Calculated properties

- amorphous InGaZnO4 of low density (5.53 g/cm³), In atom (bonded to 5 O at 2.06 to 2.43 Å), defect-free, quenched sample 6: HSE06 on r²SCAN geometries (remark: such values missed their lab check, which had only other elements; a learned potential made the glass) quadrupole coupling C_Q of ¹¹⁵In -265 MHz